Boltzmann equation in r2SCAN+U run on bismuth nickel manganese oxide (space group C2/c, #15) finished: wave-like tunneling fraction of the lattice thermal conductivity at 300 K from the Boltzmann transport equation with r2SCAN+U = 18.79 %, r2SCAN+U BTE mode-averaged phonon linewidth normalized by frequency at 300 K = 3.41 %
Boltzmann equation in r2SCAN+U run on Er2Cu9Ti12O36 (space group P-3) finished: wave-like tunneling fraction of the lattice thermal conductivity at 300 K from the Boltzmann transport equation with r2SCAN+U = 61.72 %, average frequency-normalised phonon broadening at 300 K at the r2SCAN+U level = 3.5 %
Boltzmann equation in r2SCAN+U run on popovite (Cu5O10As2) finished: wave-like tunneling fraction of the lattice thermal conductivity at 300 K from the Boltzmann transport equation with r2SCAN+U = 17.64 %, r2SCAN+U BTE mode-averaged phonon linewidth normalized by frequency at 300 K = 4.02 %
Boltzmann equation in r2SCAN+U run on Cu2CaRaO4 (space group P4/mmm, #123) finished: wave-like tunneling fraction of the lattice thermal conductivity at 300 K from the Boltzmann transport equation with r2SCAN+U = 6.89 %, r2SCAN+U BTE mode-averaged phonon linewidth normalized by frequency at 300 K = 3.30 %
Boltzmann equation in r2SCAN+U run on kagome-staircase manganese orthovanadate finished: wave-like tunneling fraction of the lattice thermal conductivity at 300 K from the Boltzmann transport equation with r2SCAN+U = 12.00 %, average frequency-normalised phonon broadening at 300 K at the r2SCAN+U level = 2.8 %
Boltzmann equation in r2SCAN+U run on Mo5Cu4O17 (space group P-1, #2) finished: wave-like tunneling fraction of the lattice thermal conductivity at 300 K from the Boltzmann transport equation with r2SCAN+U = 40.55 %, r2SCAN+U BTE mode-averaged phonon linewidth normalized by frequency at 300 K = 5.45 %
Boltzmann equation in r2SCAN+U run on perovskite TiYO3 finished: wave-like tunneling fraction of the lattice thermal conductivity at 300 K from the Boltzmann transport equation with r2SCAN+U = 8.68 %, average frequency-normalised phonon broadening at 300 K at the r2SCAN+U level = 2.0 %
Boltzmann equation in r2SCAN+U run on Ga2VO4 (space group Imma) finished: wave-like tunneling fraction of the lattice thermal conductivity at 300 K from the Boltzmann transport equation with r2SCAN+U = 1.60 %, average frequency-normalised phonon broadening at 300 K at the r2SCAN+U level = 1.1 %
Boltzmann equation in r2SCAN+U run on V2Mg2CuO8 (space group P21/c, #14) finished: wave-like tunneling fraction of the lattice thermal conductivity at 300 K from the Boltzmann transport equation with r2SCAN+U = 7.58 %, average frequency-normalised phonon broadening at 300 K at the r2SCAN+U level = 1.6 %
Boltzmann equation in r2SCAN+U run on manganese tellurite (space group Pnma, #62) finished: wave-like tunneling fraction of the lattice thermal conductivity at 300 K from the Boltzmann transport equation with r2SCAN+U = 18.94 %, r2SCAN+U BTE mode-averaged phonon linewidth normalized by frequency at 300 K = 4.33 %
Boltzmann equation in r2SCAN+U run on Cu2Sr4O7 (space group P21/c, #14) finished: wave-like tunneling fraction of the lattice thermal conductivity at 300 K from the Boltzmann transport equation with r2SCAN+U = 10.40 %, r2SCAN+U Boltzmann-transport phonon thermal conductivity anisotropy factor (highest/lowest direction) at T = 300 K = 1.34, lowest directional κL at 300 K (r2SCAN+U, phonon BTE) = 3.31 W/m·K, r2SCAN+U BTE mode-averaged phonon linewidth normalized by frequency at 300 K = 2.88 %, r2SCAN+U direction-averaged lattice thermal conductivity κL at 300 K = 3.77 W/m·K
Boltzmann equation in r2SCAN+U+rVV10 run on chromium tribromide (space group P63/mcm, #193) finished: wave-like tunneling fraction of the lattice thermal conductivity at 300 K from the Boltzmann transport equation with r2SCAN+U = 1.13 %, r2SCAN+U BTE mode-averaged phonon linewidth normalized by frequency at 300 K = 1.28 %